## the first transition state in the aqueous cleavage of the Al-N bond of [Al(OH)3-NH2]⁻ (a cluster model of AlN in an alkali) by HCl, 3 further explicit waters, etchant at 1 mol/L, its parts already together, a path on which the metal first binds the new group; at this point: Al-Cl forms
B3LYP-D4/C-PCM results
Al(central)–N(leaving) bond length: 1.953 angstrom
abs(ν_imag): 32 cm⁻¹
Al···Cl distance for the bond being formed: 3.347 angstrom
angle between the forming bond and the leaving-group bond: 164 deg

## intermediate of the gas-phase ligand exchange Hf(N(CH3)2)4 + AlH3 → HfH(N(CH3)2)3 + AlH2(N(CH3)2), singlet, with both the reactant and the product bonds
ωB97X-D3(BJ) results
Al–N distance (bond formed in the reaction): 1.93 angstrom
Mayer bond index of the Al-N bond that the reaction creates: 0.64